{"formula": "Sr2AlMoO6", "sg": "I4/mmm", "case": "(101) surface, ending in half a plane of Al over SrO3, from the bulk band edges", "xc": "DFT-HSE06", "electron affinity [eV]": 3.29}
{"formula": "(001)-oriented CeLiP4O12 surface", "sg": "C2/c, no. 15", "case": "terminated by O (out of PO2) over O, PO (out of PO2) and PO, from the bulk band edges", "xc": "r²SCAN+U", "electron affinity [eV]": 4.83}